Calculated properties

1. La2Au3ZnAl4 [P-4m2]: r2SCAN density of states at the Fermi level with spin-orbit coupling 0.45 per eV per atom